We ran SevenNet-0 (machine-learned potential) on Ti4Zn2ON (C2/m) (2 + 2 superlattice) and found that its heat of formation is -1.22 eV/atom.
When Ta2ZrN (No. 129) is calculated with DFT (r2SCAN), the mean atomic volume is 15.4 Å³ per atom.
We ran DFT (PBEsol) on KFe2Se2 (No. 139) and found that its cell length a is 3.680 Å, its c is 14.65 Å, its density is 5.166 g/cm3, its mean NN distance is 2.619 Å and its mean K–neighbor distance (20 nearest neighbors) is 3.702 Å.
We ran DFT (PBEsol) on Cu2AgTa (No. 139) and found that its calculated band gap is 0.00 eV.
We ran r2SCAN+rVV10 on ordered Ca3Sn0.5Ge0.5O (No. 51) (2 + 2 superlattice) (remark: doubtful: it includes the strain energy of another functional's geometry) and found that its heat of formation is -1.80 eV/atom.
When In2NiAg (No. 187) is calculated with HSE12, the mean atomic volume is 18.4 Å³ per atom.
When Pd2AlCu (Pmma) (4 + 4 superlattice) is calculated with SG4, the electronic DOS in a window of about ±0.4 eV centered on the Fermi energy is 0.377 states/eV per atom.
We ran DFT (PBEsol) on In4RhPt (No. 123) (1 + 1 superlattice) and found that its electronic DOS in a window of about ±0.4 eV centered on the Fermi energy is 0.449 states/eV per atom.